Relaxed structures from a DFT study of F on N's site at the threading mixed (a+c) dislocation in GaN (P63mc)

They can include metastable forms and reference structures, such as a clean host or a free molecule. Learned potentials proposed many of the starting structures, and made any amorphous part.

The defect in the dipole's cell (FGa336N335, charge +2), relaxed in r2SCAN:
672
Lattice="19.2073 -19.3712 2.4399 18.9034 19.3712 -3.2153 0 0 10.3674" pbc="T T T"
N 16.958 11.992 -1.871
N 21.718 9.212 -1.772
N 20.172 11.983 -1.759
N 23.341 11.992 -1.791
N 15.473 14.843 -1.818
N 18.725 14.768 -1.664
Ga 13.683 10.149 -1.553
N 21.92 14.761 -1.639
Ga 28.032 7.496 -1.465
N 17.444 17.572 -1.451
Ga 26.45 10.176 -1.358
N 20.623 17.534 -1.437
Ga 16.899 10.11 -1.278
Ga 15.343 12.936 -1.324
Ga 24.917 7.428 -1.183
Ga 23.303 10.159 -1.174
Ga 24.939 12.919 -1.183
Ga 26.602 4.716 -1.093
Ga 18.553 7.346 -1.141
Ga 21.763 7.388 -1.08
Ga 20.12 10.13 -1.149
Ga 18.578 12.894 -1.132
Ga 21.777 12.905 -1.091
Ga 17.157 15.695 -1.007
Ga 20.339 4.612 -0.91
Ga 23.512 4.648 -0.928
Ga 20.362 15.669 -0.943
Ga 28.591 2.086 -0.784
Ga 35.318 0.977 -0.651
Ga 25.449 1.91 -0.681
Ga 19.084 18.449 -0.72
Ga 32.18 1.264 -0.633
Ga 19.141 1.822 -0.623
Ga 22.297 1.865 -0.628
Ga 30.296 -0.516 -0.496
N 32.555 4.777 -0.369
Ga 24.214 -0.893 -0.322
Ga 27.346 -0.809 -0.34
N 7.075 4.638 -0.284
Ga 12.848 0.539 -0.131
Ga 34.176 3.779 -0.106
N 10.351 4.572 -0.116
N 8.862 7.392 -0.066
Ga 26.214 -3.64 0.018
Ga 9.878 0.841 0.027
Ga 3.56 0.916 0.044
Ga 6.726 0.91 0.034
N 31.331 -4.402 0.137
N 10.526 10.202 0.097
Ga 29.496 -3.592 0.245
N 12.121 7.318 0.217
Ga 16.796 -3.792 0.316
Ga 5.441 3.692 0.258
Ga 8.652 3.661 0.327
N 13.719 4.403 0.4
N 29.577 4.818 0.411
Ga 7.21 6.464 0.45
N 13.726 10.172 0.419
N 28.002 7.47 0.475
Ga 11.926 3.571 0.554
Ga 10.429 6.406 0.637
N 15.334 7.277 0.589
N 26.413 10.183 0.586
N 15.377 12.963 0.644
Ga 31.281 -6.318 0.733
N 12.206 -4.758 0.728
N 16.922 10.118 0.687
Ga 15.403 -6.569 0.837
Ga 31.219 4.061 0.79
N 26.612 4.687 0.846
N 18.573 7.327 0.822
N 24.906 7.415 0.762
N 20.121 10.133 0.809
N 23.286 10.164 0.776
N 18.574 12.916 0.828
N 24.896 12.945 0.766
N 10.645 -7.422 0.891
N 17.135 4.5 0.926
N 21.77 7.373 0.874
Ga 12.085 9.194 0.864
N 21.752 12.927 0.863
N 33.475 -1.66 1.003
N 20.371 4.579 1.05
N 23.534 4.621 1.023
Ga 13.676 6.281 1.015
Ga 29.626 6.648 0.989
N 17.132 15.727 0.954
N 20.322 15.703 1.014
Ga 13.852 -9.239 1.084
Ga 28.023 9.29 1.089
Ga 13.703 12.037 1.072
N 7.553 -7.385 1.24
Ga 13.848 -4.042 1.187
Ga 33.117 -3.556 1.241
N 28.636 2.02 1.159
Ga 15.283 9.163 1.186
N 19.032 18.49 1.234
Ga 12.279 -6.564 1.34
N 9.223 -4.661 1.266
N 35.329 1.034 1.31
N 32.203 1.357 1.3
N 16.014 1.631 1.349
N 19.172 1.778 1.336
N 22.336 1.833 1.329
N 25.493 1.876 1.274
Ga 26.509 6.538 1.347
Ga 16.941 11.971 1.345
N 30.294 -0.552 1.42
Ga 16.958 6.394 1.403
Ga 18.516 9.194 1.403
Ga 24.883 9.253 1.354
Ga 23.342 11.993 1.442
Ga 15.464 14.783 1.388
Ga 10.695 -9.212 1.519
N 6.157 -4.608 1.493
Ga 28.193 3.841 1.486
Ga 23.377 6.481 1.531
Ga 21.721 9.225 1.458
Ga 20.162 11.974 1.467
N 11.197 -1.98 1.56
N 24.248 -0.926 1.632
N 27.374 -0.856 1.608
Ga 15.611 3.504 1.586
Ga 20.196 6.448 1.551
Ga 18.707 14.74 1.558
Ga 21.904 14.745 1.59
N 8.052 -1.848 1.679
N 14.76 -1.372 1.699
N 17.907 -1.059 1.72
N 21.087 -0.966 1.661
Ga 35.147 -0.854 1.735
Ga 18.815 3.65 1.745
Ga 25.135 3.735 1.699
Ga 9.162 -6.493 1.785
Ga 10.828 -3.816 1.849
N 4.89 -1.833 1.754
N 12.833 0.57 1.799
Ga 21.999 3.697 1.774
N 34.152 3.874 1.815
Ga 17.428 17.529 1.774
Ga 20.599 17.509 1.789
N 23.04 -3.713 1.942
Ga 32.116 -0.581 1.865
N 19.881 -3.75 2.018
N 26.246 -3.677 1.979
N 3.582 0.941 2
N 6.75 0.939 1.988
N 9.893 0.883 1.978
Ga 23.959 0.946 2.048
Ga 27.13 1.023 1.986
Ga 30.303 1.41 1.992
N 23.062 -14.728 2.118
Ga 7.764 -3.705 2.132
Ga 17.671 0.828 2.102
Ga 20.804 0.908 2.078
Ga 33.839 2.023 2.115
N 19.89 -14.722 2.186
N 24.827 -11.972 2.248
N 21.629 -6.487 2.186
N 24.822 -6.463 2.167
Ga 4.629 -3.692 2.25
N 29.505 -3.568 2.181
Ga 14.654 0.575 2.245
N 5.466 3.717 2.216
N 21.629 -11.981 2.267
N 23.272 -9.227 2.257
N 26.49 -9.203 2.316
N 28.061 -6.407 2.318
N 16.775 -3.881 2.253
Ga 29.025 -1.692 2.339
N 8.683 3.697 2.29
N 16.77 -14.652 2.384
N 18.475 -11.964 2.432
N 20.098 -9.244 2.358
N 18.48 -6.535 2.373
Ga 19.556 -1.884 2.437
Ga 22.714 -1.844 2.381
Ga 25.872 -1.801 2.374
Ga 12.873 -1.393 2.402
Ga 9.701 -1.001 2.382
Ga 6.517 -0.93 2.446
N 7.233 6.485 2.41
Ga 19.596 -18.453 2.516
Ga 16.392 -2.034 2.53
Ga 3.345 -0.926 2.483
N 11.961 3.595 2.513
N 16.943 -9.25 2.623
N 31.124 3.765 2.609
N 10.465 6.427 2.603
Ga 21.473 -15.687 2.719
N 31.346 -6.302 2.708
Ga 21.495 -4.623 2.687
Ga 24.668 -4.59 2.662
Ga 11.561 1.699 2.711
Ga 2.039 1.845 2.727
Ga 5.208 1.848 2.706
Ga 8.381 1.817 2.721
Ga 18.337 -15.676 2.835
Ga 23.224 -12.91 2.849
N 15.335 -11.929 2.758
Ga 23.24 -7.374 2.84
N 15.345 -6.555 2.775
Ga 27.92 -4.513 2.787
N 12.12 9.192 2.837
Ga 20.067 -12.916 2.94
Ga 21.701 -10.153 2.936
Ga 24.876 -10.13 2.908
Ga 20.094 -7.406 2.95
Ga 26.442 -7.336 2.896
Ga 18.393 -4.679 2.857
Ga 7.099 4.611 2.938
Ga 32.72 4.727 2.894
N 29.573 6.53 2.913
Ga 28.085 -10.121 3.033
N 13.792 -9.232 3.023
N 13.73 -3.778 3.008
N 13.739 6.293 2.993
N 27.982 9.237 3.029
N 13.722 12.057 3.045
Ga 18.56 -10.154 3.12
Ga 29.677 -7.286 3.138
Ga 10.359 4.527 3.097
Ga 16.947 -12.871 3.184
N 12.206 -11.887 3.241
Ga 16.975 -7.429 3.238
N 33.117 -3.532 3.2
Ga 8.852 7.373 3.15
N 15.313 9.165 3.158
N 12.216 -6.522 3.279
Ga 15.321 -4.714 3.331
N 26.467 6.489 3.289
N 24.86 9.23 3.3
Ga 10.491 10.181 3.309
N 16.96 11.987 3.313
Ga 31.376 -4.452 3.365
N 28.146 3.773 3.42
N 16.986 6.376 3.369
Ga 12.082 7.289 3.427
N 18.532 9.191 3.364
N 21.718 9.213 3.412
N 20.172 11.984 3.425
N 23.34 11.993 3.393
N 15.487 14.827 3.359
Ga 15.423 -10.125 3.458
N 10.641 -9.202 3.459
N 15.544 3.517 3.523
N 20.19 6.425 3.508
N 23.352 6.448 3.481
N 18.723 14.772 3.521
N 21.919 14.762 3.544
Ga 13.839 -12.779 3.622
N 25.092 3.686 3.647
Ga 13.759 4.412 3.638
Ga 29.764 4.738 3.605
Ga 13.682 10.148 3.629
Ga 13.845 -7.429 3.678
N 9.105 -6.461 3.728
N 35.095 -0.819 3.688
N 18.776 3.62 3.703
N 21.96 3.656 3.728
Ga 28.056 7.453 3.723
N 20.615 17.538 3.747
N 17.425 17.583 3.736
N 10.734 -3.737 3.784
N 32.095 -0.543 3.812
Ga 15.3 7.281 3.799
Ga 26.456 10.165 3.826
Ga 12.275 -10.082 3.893
N 27.071 0.973 3.943
N 30.235 1.32 3.917
Ga 16.9 10.108 3.906
Ga 15.347 12.925 3.861
Ga 12.352 -4.718 3.974
N 20.754 0.86 4.031
N 23.903 0.895 4.003
Ga 18.554 7.345 4.043
Ga 24.921 7.427 4
Ga 20.12 10.131 4.035
Ga 23.304 10.159 4.01
Ga 24.94 12.916 4.001
Ga 10.711 -7.402 4.138
N 7.697 -3.659 4.078
N 17.624 0.788 4.051
N 33.826 2.1 4.066
Ga 17.088 4.551 4.14
Ga 26.628 4.726 4.094
Ga 21.764 7.388 4.104
Ga 18.578 12.896 4.051
Ga 21.778 12.906 4.093
N 4.576 -3.654 4.202
Ga 33.46 -1.744 4.187
N 14.617 0.547 4.178
Ga 17.155 15.698 4.178
Ga 20.361 15.671 4.242
N 22.668 -1.894 4.336
N 25.833 -1.852 4.329
N 28.969 -1.768 4.3
N 12.822 -1.325 4.338
N 9.641 -0.951 4.341
Ga 20.34 4.612 4.274
Ga 23.516 4.65 4.255
N 19.508 -1.938 4.392
N 3.288 -0.885 4.437
N 6.456 -0.885 4.402
Ga 28.562 2.08 4.392
N 19.612 -18.421 4.472
Ga 7.577 -7.38 4.484
Ga 9.253 -4.684 4.511
N 16.391 -2.112 4.481
Ga 35.313 0.969 4.536
Ga 32.143 1.317 4.475
Ga 25.444 1.912 4.495
Ga 19.075 18.45 4.465
N 21.447 -4.664 4.639
N 24.645 -4.623 4.622
Ga 30.318 -0.535 4.623
Ga 15.987 1.709 4.572
Ga 19.14 1.822 4.56
Ga 22.296 1.866 4.555
N 21.49 -15.664 4.671
Ga 6.152 -4.621 4.73
N 11.497 1.782 4.669
N 1.981 1.884 4.682
N 5.157 1.888 4.661
N 8.338 1.864 4.677
N 18.342 -15.645 4.781
N 23.232 -12.894 4.803
N 23.222 -7.389 4.795
N 18.316 -4.737 4.802
N 27.919 -4.559 4.755
Ga 11.146 -2.067 4.794
Ga 27.35 -0.813 4.834
N 32.629 4.815 4.822
N 20.057 -12.902 4.888
N 21.686 -10.151 4.886
N 24.883 -10.125 4.865
N 20.049 -7.427 4.897
N 26.45 -7.348 4.86
Ga 8.022 -1.881 4.906
Ga 14.733 -1.285 4.937
Ga 17.884 -0.996 4.942
Ga 21.058 -0.927 4.888
Ga 24.215 -0.893 4.86
N 7.076 4.638 4.899
N 28.112 -10.117 4.999
Ga 4.863 -1.855 4.982
Ga 34.216 3.808 5.044
N 16.916 -12.853 5.122
N 18.522 -10.156 5.064
N 29.719 -7.294 5.112
Ga 12.849 0.539 5.053
N 10.352 4.572 5.068
N 8.863 7.393 5.117
Ga 18.085 -17.506 5.235
N 16.905 -7.461 5.18
Ga 23.011 -3.681 5.169
Ga 26.21 -3.643 5.201
Ga 9.878 0.841 5.211
Ga 3.56 0.915 5.228
Ga 6.726 0.91 5.218
Ga 23.107 -14.753 5.348
N 15.202 -4.806 5.269
N 31.326 -4.404 5.313
Ga 19.865 -3.708 5.251
N 10.527 10.203 5.28
Ga 19.961 -14.754 5.421
N 15.366 -10.145 5.396
Ga 21.628 -6.461 5.419
Ga 24.802 -6.438 5.393
Ga 29.479 -3.579 5.411
Ga 5.443 3.692 5.442
N 12.122 7.319 5.401
Ga 21.667 -11.99 5.5
Ga 24.841 -11.981 5.474
Ga 23.28 -9.217 5.487
Ga 26.476 -9.2 5.539
Ga 28.021 -6.394 5.538
Ga 16.795 -3.794 5.5
Ga 8.652 3.661 5.511
Ga 16.878 -14.696 5.619
N 13.781 -12.82 5.55
Ga 20.128 -9.233 5.595
N 13.768 -7.47 5.617
Ga 18.502 -6.502 5.613
N 13.72 4.403 5.584
N 29.76 4.667 5.604
Ga 7.211 6.465 5.634
N 13.728 10.17 5.602
Ga 18.54 -11.976 5.671
Ga 11.927 3.571 5.738
N 28.043 7.42 5.661
N 12.21 -10.13 5.83
Ga 31.374 3.743 5.773
Ga 10.429 6.407 5.821
N 15.335 7.277 5.772
N 26.428 10.164 5.77
N 15.377 12.965 5.83
Ga 16.997 -9.25 5.865
Ga 31.277 -6.318 5.911
N 12.204 -4.764 5.912
N 24.922 7.406 5.948
N 16.923 10.118 5.872
N 24.902 12.938 5.949
Ga 15.424 -11.947 6.006
Ga 15.403 -6.575 6.021
N 26.654 4.675 6.036
N 18.575 7.327 6.006
Ga 12.085 9.194 6.048
N 20.123 10.132 5.992
N 23.292 10.16 5.96
N 18.576 12.916 6.011
N 21.754 12.925 6.047
N 10.646 -7.433 6.076
N 17.137 4.5 6.11
Ga 29.679 6.541 6.097
N 21.776 7.371 6.058
N 17.132 15.728 6.138
N 33.464 -1.687 6.161
N 20.376 4.579 6.234
N 23.547 4.62 6.207
Ga 13.677 6.281 6.199
N 20.323 15.703 6.198
Ga 13.853 -9.252 6.267
N 31.941 1.971 6.338
Ga 28.042 9.256 6.258
Ga 13.706 12.033 6.256
N 7.554 -7.39 6.426
Ga 13.847 -4.049 6.37
Ga 33.113 -3.616 6.385
N 28.614 1.973 6.351
Ga 15.285 9.162 6.371
N 19.035 18.492 6.418
Ga 12.297 -11.909 6.485
Ga 12.278 -6.571 6.524
N 9.223 -4.664 6.451
N 35.247 1.046 6.505
N 16.014 1.632 6.533
N 19.172 1.778 6.519
N 22.334 1.833 6.512
N 25.484 1.873 6.453
Ga 26.53 6.526 6.527
Ga 24.891 9.246 6.536
Ga 16.942 11.972 6.531
N 30.342 -0.565 6.571
Ga 28.254 3.818 6.623
Ga 16.96 6.394 6.587
Ga 18.518 9.194 6.587
Ga 21.725 9.223 6.642
Ga 23.345 11.99 6.626
Ga 15.463 14.787 6.577
Ga 10.698 -9.227 6.702
N 6.157 -4.609 6.678
N 11.197 -1.982 6.744
Ga 20.199 6.448 6.734
Ga 23.385 6.479 6.713
Ga 20.163 11.973 6.65
Ga 18.709 14.739 6.742
N 21.088 -0.965 6.845
N 24.249 -0.925 6.816
N 27.374 -0.851 6.787
Ga 15.612 3.504 6.77
Ga 21.905 14.744 6.773
N 4.887 -1.833 6.938
N 8.052 -1.849 6.863
N 14.761 -1.37 6.883
N 17.907 -1.059 6.904
Ga 35.121 -0.854 6.923
Ga 18.817 3.65 6.928
Ga 25.153 3.734 6.873
Ga 9.164 -6.498 6.968
Ga 10.829 -3.818 7.033
N 12.832 0.569 6.983
Ga 22.006 3.698 6.956
N 34.123 3.913 7.014
Ga 17.436 17.529 6.958
Ga 20.602 17.51 6.973
N 23.04 -3.713 7.125
Ga 32.035 -0.965 7.148
Ga 30.255 1.298 7.143
N 18.022 -17.462 7.193
N 19.881 -3.748 7.202
N 26.245 -3.676 7.163
N 3.573 0.942 7.184
N 6.747 0.939 7.172
N 9.892 0.883 7.162
Ga 23.953 0.947 7.232
Ga 27.106 1.024 7.177
N 23.067 -14.727 7.302
Ga 7.764 -3.706 7.316
N 29.493 -3.543 7.344
Ga 17.67 0.828 7.286
Ga 20.802 0.909 7.262
Ga 33.763 2.067 7.278
N 19.904 -14.721 7.37
N 24.829 -11.971 7.432
N 23.274 -9.226 7.441
N 21.63 -6.486 7.37
N 24.823 -6.462 7.351
N 16.775 -3.88 7.437
Ga 4.629 -3.692 7.434
Ga 14.653 0.576 7.429
N 5.463 3.717 7.4
N 21.633 -11.98 7.45
N 20.101 -9.242 7.541
N 26.491 -9.201 7.5
N 28.064 -6.402 7.503
Ga 28.992 -1.691 7.529
N 8.682 3.697 7.473
N 16.812 -14.642 7.564
N 18.485 -11.959 7.615
N 18.481 -6.532 7.556
Ga 19.557 -1.883 7.621
Ga 22.715 -1.844 7.565
Ga 25.869 -1.802 7.556
Ga 12.874 -1.395 7.586
Ga 9.701 -1.002 7.566
Ga 6.516 -0.931 7.63
N 7.232 6.485 7.594
Ga 19.596 -18.457 7.699
Ga 16.392 -2.033 7.713
Ga 3.342 -0.926 7.667
N 11.96 3.595 7.696
N 16.947 -9.244 7.806
Ga 24.668 -4.59 7.846
N 10.465 6.427 7.787
Ga 21.48 -15.688 7.902
N 15.351 -11.918 7.947
N 31.349 -6.304 7.889
Ga 21.495 -4.622 7.87
Ga 11.561 1.698 7.894
Ga 2.027 1.844 7.911
Ga 5.203 1.848 7.89
Ga 8.38 1.816 7.904
F 31.066 4.031 7.908
Ga 18.355 -15.679 8.013
Ga 23.227 -12.91 8.032
Ga 23.241 -7.373 8.024
N 15.344 -6.554 7.959
Ga 18.393 -4.677 8.041
Ga 27.925 -4.506 7.969
N 29.567 6.57 8.045
N 12.121 9.192 8.02
Ga 20.072 -12.916 8.122
Ga 21.703 -10.152 8.119
Ga 24.877 -10.129 8.091
Ga 20.095 -7.404 8.133
Ga 26.444 -7.333 8.079
Ga 7.098 4.611 8.121
Ga 32.835 4.848 8.111
Ga 28.086 -10.12 8.217
N 13.792 -9.232 8.207
N 13.728 -3.778 8.189
N 13.739 6.294 8.177
N 27.978 9.257 8.202
N 13.723 12.057 8.228
Ga 18.563 -10.15 8.302
Ga 29.678 -7.286 8.323
Ga 10.359 4.527 8.281
Ga 8.852 7.373 8.334
N 15.313 9.166 8.342
Ga 16.957 -12.864 8.363
N 12.225 -11.892 8.421
Ga 16.976 -7.425 8.421
N 33.117 -3.529 8.359
N 12.215 -6.524 8.463
Ga 15.32 -4.713 8.514
N 26.473 6.486 8.475
N 18.531 9.192 8.548
N 24.861 9.229 8.483
Ga 10.492 10.182 8.492
Ga 15.426 -10.119 8.635
N 10.646 -9.208 8.641
Ga 31.41 -4.472 8.572
N 28.146 3.752 8.566
N 16.986 6.376 8.552
Ga 12.082 7.289 8.61
N 15.544 3.518 8.706
N 20.19 6.425 8.691
N 23.352 6.446 8.664
Ga 13.851 -12.791 8.782
N 25.084 3.676 8.823
Ga 13.759 4.412 8.821
Ga 13.844 -7.43 8.86
N 9.106 -6.465 8.91
N 35.102 -0.816 8.87
N 18.776 3.62 8.886
N 21.958 3.655 8.911
Ga 29.517 4.935 8.918
N 10.733 -3.738 8.967
N 32.084 -0.595 8.989
Ga 15.3 7.281 8.983
Ga 12.276 -10.094 9.073
N 27.088 0.984 9.134
N 30.296 1.37 9.087
Ga 12.351 -4.719 9.157
N 17.624 0.788 9.235
N 20.756 0.86 9.215
N 23.908 0.895 9.188
N 33.799 2.092 9.223
Ga 10.712 -7.408 9.319
N 7.698 -3.661 9.261
Ga 17.088 4.551 9.323
N 4.578 -3.656 9.385
Ga 33.497 -1.741 9.428
N 14.617 0.548 9.362
N 22.668 -1.894 9.519
N 25.833 -1.849 9.511
N 28.965 -1.743 9.472
N 12.822 -1.326 9.522
N 9.641 -0.952 9.524
N 19.508 -1.938 9.575
N 3.29 -0.885 9.62
N 6.456 -0.886 9.585
N 19.586 -18.418 9.658
Ga 7.584 -7.392 9.664
Ga 9.253 -4.687 9.694
N 16.391 -2.111 9.664
N 21.448 -4.663 9.822
N 24.648 -4.621 9.806
Ga 15.988 1.709 9.755
N 5.157 1.888 9.844
N 21.483 -15.665 9.856
Ga 6.154 -4.625 9.912
N 27.929 -4.551 9.94
N 11.497 1.782 9.852
N 1.98 1.885 9.864
N 8.338 1.864 9.861
N 18.326 -15.645 9.965
N 23.231 -12.894 9.987
N 24.883 -10.125 10.049
N 23.223 -7.388 9.979
N 26.451 -7.346 10.043
N 18.317 -4.735 9.985
Ga 11.146 -2.068 9.977
N 20.053 -12.903 10.072
N 21.685 -10.152 10.07
N 20.049 -7.426 10.08
Ga 8.023 -1.882 10.09
Ga 14.733 -1.284 10.12
Ga 17.884 -0.995 10.126
Ga 21.058 -0.927 10.072
N 18.521 -10.154 10.247
N 28.112 -10.116 10.182
Ga 4.865 -1.856 10.166
N 16.912 -12.847 10.308
N 29.721 -7.293 10.296
Ga 18.055 -17.504 10.42
N 16.905 -7.456 10.363
Ga 19.866 -3.708 10.435
Ga 23.012 -3.681 10.353
Ga 23.104 -14.754 10.532
N 15.203 -4.801 10.452
Ga 19.955 -14.755 10.606
N 15.364 -10.13 10.577
Ga 21.628 -6.461 10.602
Ga 24.803 -6.437 10.577
N 13.761 -12.78 10.73
Ga 21.665 -11.99 10.684
Ga 24.84 -11.981 10.658
Ga 23.28 -9.217 10.671
Ga 26.476 -9.199 10.722
Ga 28.023 -6.393 10.722
Ga 16.884 -14.685 10.813
Ga 20.128 -9.232 10.779
N 13.768 -7.462 10.8
Ga 18.504 -6.499 10.797
Ga 18.54 -11.972 10.856
N 12.208 -10.111 11.013
Ga 16.999 -9.243 11.049
Ga 15.431 -11.919 11.185
Ga 12.28 -11.877 11.674
N 18.02 -17.457 12.37
